Computed values

[PW91] β-gallium oxide(100) surface, film thickness 11.9 Å (remark: doubtful: it includes the strain energy of another functional's geometry): surface energy = 0.52 J/m²
[GGA-PBEsol] WSn2 (P6222), (0001) surface, 15.0 Å film (remark: doubtful: it includes the strain energy of another functional's geometry): surface energy = 1.04 J/m²
[r2SCAN meta-GGA] calcium orthostannate(100) surface (#55), film thickness 8.6 Å (remark: doubtful: it includes the strain energy of another functional's geometry): surface energy = 1.81 J/m²
[MEAM (force field)] CoCu₂(110) surface (#139), film thickness 6.9 Å: surface energy = 1.57 J/m²